| formula | symmetry | case | theory | remark | result |
|---|---|---|---|---|---|
| MgScNO | P4/mmm | - | r2SCANh | - | calculated band gap 2.0 eV |
| HgIn$_2$SeTe$_3$ | P1, #1 | - | DFT (PBEsol) | - | mean electron effective mass 0.06 electron masses |
| Cd$_2$SnS$_2$Se | P3m1, #156 | - | DFT-LDA | - | formation energy -0.5 eV per atom |
| Al$_2$NP | P3m1, #156 | at 4.5 GPa | HSE06 hybrid DFT | - | calculated smallest direct gap 0.225 eV |
| Cs$_2$RuClBr$_5$ | I4mm, #107 | - | DFT (PBEsol) | - | volume 32 Å³ per atom |
| C15 NbCr2 | Fd-3m | +2.4% uniaxial strain along [110] | WC | - | density of states within about 0.2 eV of the Fermi level 1.157 states/eV per atom |
| Cd3AlB8 | P6/mmm | - | DFT (PBEsol) | without LO-TO splitting | highest zone-center phonon frequency 869 cm⁻¹ |
| VMoSi$_4$C$_6$ | P3m1, #156 | - | PET-OMat-S (machine-learned potential) | - | volume 11 Å³ per atom |